Calculated properties

## bare Cu(111), Cl atom (bonded to 3 Cu of the surface; one of 3 alike) of reacted BiCl3 (split into Bi (on Cu) and 3 × Cl (on Cu)), coverage 1.14 per nm²
PBEsol ΔSCF on r2SCAN+rVV10 geometries results
remark: its lab check passed, but had no case like this; other products may be lower
BE(Cl 2p3/2) relative to the Fermi edge with single-line experimental calibration: 198.40 eV

## wurtzite AlN in P63mc, Ga on Al's site next to a vacancy of N, net spin 0 μB at charge +3 and 1 μB at charge +2
DFT-HSE06 results
(3+/2+) triple donor level above the valence band: 0.84 eV
(3+/2+) triple donor level below the conduction band: 4.76 eV

## individual Co adatom on the (2×1) reconstruction of Si(100) with all dimer atoms singly H-terminated
rev-vdW-DF2 results
remark: the same calculation in r2SCAN+rVV10 missed its lab check on barriers; it lies within the top layers, so is no ordinary adatom; the saddle lies beneath the surface
lowest-barrier direction's hop activation energy: 1.012 eV

## amorphous indium gallium zinc oxide with an atomic ratio of In:Ga:Zn = 3:1:1, In atom (bonded to 5 O; 3.14 Å from the defect) at an O vacancy holding one H (charge +1; as H on metal; the missing O was bonded to 2 In, 1 Ga and 1 Zn; nearest metals Ga at 1.8 Å, Zn at 2.3 Å, In at 2.6 Å, In at 2.9 Å and In at 3.1 Å)
DFT-r2SCAN results
remark: such values missed their lab check, which had only other elements; a learned potential made the glass
indium-115 quadrupolar coupling C_Q: 327 MHz
EFG tensor asymmetry: 0.45

## monoclinic HfO2 in P21/c, Si on Hf's site next to W on Hf's site, in its lowest form at each charge
DD-r2SCAN results
remark: the supercell may bias an open shell's anisotropy; not checked against measurements
linear strain dependence of the formation energy under in-plane biaxial tension on (001), defect charge +1, Fermi level pinned at the valence band edge: 178 meV/%
linear coefficient of E_f(ε) for uniaxial stress in the [100] direction, ε > 0 in tension, charge state +1, εF at the VBM: 23 meV/%

## monoclinic ZrO2 in P21/c, Cl on O's site next to Si on Zr's site, charge 0, spin 1/2, on the O site with 3 Zr at a mean 2.09 Å, about C1 symmetry, nucleus: Zr with 7 O at 2.05 to 2.31 Å, 3.3 Å from the atom with the most spin
DFT-HSE06 results
remark: hardly checked against measurements for such a metal; this charge is never the stable one; the orbital term is left out, and may be large; the isotropic part lacks core polarization
b(⁹¹Zr) (axial hf coupling, A∥ = a + 2b): -1.17 MHz

## alpha-alumina, (Zr_Al + Cl_O) complex, charge 0, spin 1, about C1 symmetry, nucleus: O with 3 Al at 1.78 to 1.92 Å and 1 Zr at 2.11 Å, 2.11 Å from the atom with the most spin
DD-PBE0 on HSE06 geometries results
remark: the ground state is unsure
a_iso(¹⁷O): -1.57 MHz
¹⁷O dipolar hyperfine coupling T (A∥ = a_iso + 2T): 2.49 MHz
atomic spin population (Voronoi partitioning): 0.104 electrons

## pristine Al(111), band of the antisymmetric deformation of CH3 bonded to N (4 modes per cell) at the reacting site before the step SiMe3* → SiMe2* + Me* (earlier: SiMe3(NMe2) dissociates at its bond to NMe2), supercell cross-section 1.1 nm²
DFT-PBEsol results
remark: not checked against measurements
IR band intensity per simulation cell (electric field along the surface normal): 6.7 km/mol

## an O vacancy with added Se near the interface of amorphous Al2O3 on amorphous InGaZnO4, 0.2 Å into the amorphous InGaZnO4 from interface 1
HISS results
remark: one site in one model; a lower structure may be missing; the passivant doesn't stay bonded at the defect; includes a wider rearrangement of the stack; its depth differs with its charge; not checked against measurements
passivation reaction energy (negative if exothermic) exchanging atoms with trigonal Se (Fermi level at mid-gap of amorphous InGaZnO4): -1.12 eV
passivation energy, H₂Se in and H₂ out, exothermic < 0, Fermi level at amorphous InGaZnO₄ mid-gap: -1.09 eV

## H-elimination step cyclo[CCHCHCHCH]* → cyclo[CCCHCHCH]* + H* on a Ti₅Si₃(0001) slab with Si/Ti termination
harmonic transition-state theory on RPBE//rev-vdW-DF2 results
remark: the program warned about an electronic state
log10(kf/s⁻¹) at 200 °C: 10.1
log10(kf/s⁻¹) at 300 °C: 10.6
log10(kf/s⁻¹) at 400 °C: 10.9
300 °C reverse rate constant per site at unit coverages, log10(k/s⁻¹): -2.7

## reaction of WBr₄Cl with HCl to form WBr₃Cl₂ and HBr in the gas phase
CCSD(T)//ωB97X-D3(BJ) results
remark: the same calculation in ωB97M-V missed its lab check on transition metals' reaction enthalpies; strong spin-orbit coupling is left out
enthalpy change from reactants to products at 298 K: 5.9 kJ/mol

## amorphous Si3N4 with 4.3 NH2 and 4.3 NH per nm², band of the wag of NH2 bonded to Si (one mode per cell) at the reacting site before the step N-H* + SiMe3(NMe2) → N-SiMe3* + HNMe2, 1.2 nm² cell
r2SCAN+rVV10 results
remark: not checked against measurements; one small patch, and a learned potential made the glass; less sure, as it couples to atoms that were held
IR band intensity per simulation cell (electric field along the surface normal): 21 km/mol

## bare W(110), band of the bend of CH bonded to two C and W (mixed with the C-N stretch of NH bonded to C and two W; the 2nd highest in wavenumber of 7 such; 2 modes per cell) at the reacting site after the step aniline → NHPh* + H* (aniline dissociates at a bond to H), 1.1 nm² cell
r2SCAN+rVV10 results
remark: the product may have lower forms
weight of the assigned motion in the band: 42 %

## six-coordinate site of α-AlF₃(011̄2), reaction Al* + 3 F* + PEt3(g) → Al vacancy + AlF3(PEt3)(g) at a top Al atom (originally bonded to 6 F), 1.92 nm^2 surface supercell
ωB97M-V//r2SCAN+rVV10 results
remark: not checked against measurements
energy of the overall reaction per atom removed: 3.88 eV

## gaseous [InH3]2, name: indium trihydride dimer
G0W0@ωB97X-D3(BJ)//ωB97X-D3(BJ) results
remark: not checked against measurements
negative of the energy of occupied level 2 relative to vacuum, counted from the highest, degenerate levels grouped: 11.0 eV
negative of the energy of occupied level 3 relative to vacuum, counted from the highest, degenerate levels grouped: 11.2 eV
negative of the energy of occupied level 4 relative to vacuum, counted from the highest, degenerate levels grouped: 11.3 eV
negative of the energy of occupied level 5 relative to vacuum, counted from the highest, degenerate levels grouped: 13.6 eV
negative of the energy of occupied level 6 relative to vacuum, counted from the highest, degenerate levels grouped: 16.6 eV
negative of the energy of occupied level 7 relative to vacuum, counted from the highest, degenerate levels grouped: 24.5 eV

## MgO in Fm-3m, Na on Mg's site next to interstitial H, charge -1, spin 1/2, about C3v symmetry, nucleus: Mg with 6 O at 1.98 to 2.12 Å, 3.53 Å from the atom with the most spin, mean of 3 alike
DFT-HSE06 results
remark: this charge is never the stable one
²⁵Mg quadrupolar coupling constant CQ: -7.32 MHz
asymmetry parameter of the electric-field-gradient (EFG) tensor: 0.01
atomic spin population (Voronoi partitioning): 0.003 electrons

## adsorbed AlF₃ on the Al-terminated ZrAl₃(110) slab in the D0₂₃ structure
detailed balance with unit sticking on r2SCAN+rVV10//rev-vdW-DF2 results
remark: the same calculation in rev-vdW-DF2 missed its lab check on binding energies
base-10 logarithm of the desorption rate constant in s⁻¹ at 200 °C: -9.8
base-10 logarithm of the desorption rate constant in s⁻¹ at 300 °C: -5.2
base-10 logarithm of the desorption rate constant in s⁻¹ at 400 °C: -2.0

## hydroxylated hexagonal La2O3(0001), with 10.0 OH per nm², Si atom (in C3H9Si; bonded to 3 C, and to O of the surface) of reacted SiMe3Cl (split into C3H9Si (on O) and Cl (on La)), coverage 0.83 per nm²
PBEsol ΔSCF on r2SCAN+rVV10 geometries results
remark: its lab check passed, but had no case like this; one of several forms of this termination; the surface is metastable, as it has a lower form; other products may be lower; a little less sure, as it converged slowly
EB(Si 2p3/2) (adsorbate-free surface E_vac = 0, calibrated to one experimental line): 104.22 eV

## polar Pca2₁ phase of ZrO₂ doped with C on 3.12% of anion sites and compensated by vacancies on 3.12% of O sites, zero stress, Zr₃₂C₂O₆₀ supercell, single domain, axis 1 ∥ long axis, axis 3 ∥ P (fluorite reference)
r2SCAN+rVV10 results
clamped-ion piezoelectric stress constant e33: 0.58 C m⁻²
e33 − e33^(0), with e33^(0) the clamped-ion term: -1.41 C m⁻²
C33 (clamped-ion): 427 GPa

## O interstitial in an amorphous In-Ga mixed oxide (In:Ga = 1:2 by moles of metal), average over sites
HSE06 + transition-state theory with r2SCAN prefactors results
remark: a learned potential made the glass; not checked against measurements; it may sooner change its charge at most sites; a lower hop is often missed
log10 k_hop, O-O bond passing to a different O pair via the lowest barrier, k in s⁻¹, q = 0, 100 °C: -6.8
log10 k_hop, O-O bond passing to a different O pair via the lowest barrier, k in s⁻¹, q = 0, 250 °C: -1.1
log10 k_hop, O-O bond passing to a different O pair via the lowest barrier, k in s⁻¹, q = 0, 400 °C: 2.1

## Si0.5Ge0.5(100), with OH on each dimer's Si and H on its Ge, on alternate sides of the row, adsorbed product of the step O-H* + SiH3(NiPr2) → O-SiH3* + HNiPr2, coverage 0.82 per nm²
r2SCAN on r2SCAN+rVV10 geometries results
remark: one random arrangement of the alloy; the product may have lower forms
adsorption-induced vacuum level shift ΔE_vac (relative to the surface without adsorbate): 0.15 eV

## indium gallium zinc oxide in #160, Ag_Zn, single-mode RTA at T = 300 K, ordered approximant, net defect charge +1 e, 1×10²⁶ defects/m³, e-ph scattering omitted
r2SCAN + T-matrix and Boltzmann transport results
remark: this method missed its lab check on dopants that give free carriers; the defect's scattering is probably a little low; the real, disordered material conducts heat much less well
frequency below which phonons carry 50% of the heat: 1.3 THz
Λph at 50% cumulative κph: 220 nm

## amorphous In-Ga-Zn oxide (In:Ga:Zn = 1:3:6), Ga atom (bonded to 4 O; 3.06 Å from the defect) at an O vacancy holding two H (charge +2; as one H on metal and a hydroxyl; the missing O was bonded to 1 Ga and 3 Zn; nearest metals Ga at 1.6 Å, Zn at 2.1 Å, Zn at 2.1 Å, Zn at 2.6 Å and In at 3.4 Å)
DFT-r2SCAN results
remark: not checked against measurements; a learned potential made the glass; without the cell's charged background, about 0.2 eV higher per unit of positive charge; with the core hole its sign may differ
initial-state Ga 1s core-level shift (CLS) from the mean Ga binding energy in the defect-free film: 0.24 eV
initial-state chemical shift of the Ga 1s XPS binding energy from the same atom's defect-free value: 0.21 eV

## Ni(iPr-amd)2 adsorbed on Al/Ni-terminated NiAl(110) precovered with 8.5 H per nm², 1.64 nm² cell, iPr-amd: N,N'-diisopropylacetamidinate
rev-vdW-DF2 results
net QTAIM charge on the adsorbate: -0.98 e
ΔΦ_ads: -1.06 eV